Calculations on B on Si's site with added H near the interface of HfO2/SiO2 on Si0.75Ge0.25(001) strained to Si (3.1 Å inside Si0.75Ge0.25 from interface 1, the top Si0.75Ge0.25 (001) surface capped by SiO2) with r2SCAN meta-GGA (remark: one site in one model; not checked against measurements) yield a binding energy (positive if bound) relative to interstitial H 6.6 Å into the Si0.75Ge0.25 (Fermi level at the VBM of Si0.75Ge0.25) of 0.97 eV, a binding energy (positive if bound) relative to interstitial H 6.6 Å into the Si0.75Ge0.25 (Fermi level at mid-gap of Si0.75Ge0.25) of 0.97 eV and a binding energy (positive if bound) relative to interstitial H 6.6 Å into the Si0.75Ge0.25 (Fermi level at the CBM of Si0.75Ge0.25) of 0.42 eV.